{"formula": "a free-standing (110) film of 6 cation layers cut from rutile (P42/mnm) TiO2", "case": "2×1 cell, bare, doped with 2 Nd for Ti and 1 O vacancy per 38 Å² cell, dopants in the outermost cation layer", "xc": "one-shot HSE06 on r2SCAN+rVV10 orbitals and geometries", "remark": "not checked against measurements", "solution energy (taking up hexagonal Nd2O3 and giving off rutile TiO2) [eV per Nd]": 0.263}